wz-CoO(0001) with 5.7 bridging OH nm⁻², as a model of the native oxide on cobalt, reaction Ru(EtCp)2 → C14H17Ru* + H* (by C-H scission, and then H2O leaves to the gas; Ru(EtCp)2 = bis(ethylcyclopentadienyl)ruthenium) at a full inhibitor layer of acetic acid (bound by AcOH + OH* → C2H3O2* + H2O; 5.7 per nm²), less one molecule per cell,, slab cell with a surface area of 1.40 nm²; r²SCAN+rVV10; qB(reacting Co, TS) from Bader charge analysis: 1.23 e; qB(reacting O, TS) from Bader charge analysis: -1.21 e; qB(reacting C, TS) from Bader charge analysis: -0.48 e; qB(reacting H, TS) from Bader charge analysis: 0.49 e
bare Co(0001), reaction MoCp2H2 → MoH(C5H5)2* + H* (MoCp2H2 = bis(cyclopentadienyl)dihydridomolybdenum), 0.84 nm² cell; r²SCAN+rVV10; qB(reacting Co, TS) from Bader charge analysis: -0.05 e; qB(reacting Mo, TS) from Bader charge analysis: 1.19 e; qB(reacting H, TS) from Bader charge analysis: -0.32 e